Compound	Symmetry	Case	experiment	Method	Theoretical band gap [eV]
SnHfSi$_2$O$_8$	C2/m	in the SnGeSi$_2$O$_8$ lattice	-	HSE06	5.5
Ni$_6$SiAs	P4/mmm	in the Ni$_6$SiSb lattice	-	HSE06	0.0
ZnS (zinc monosulfide)	P6$_3$mc	under biaxial strain of +2% in the (0001) plane	unstrained ZnS (phase not stated): band gap = 3.6 eV (bulk)	r2SCAN	2.5
PdCuGa$_2$	P4/mmm	-	-	HSE06	0.0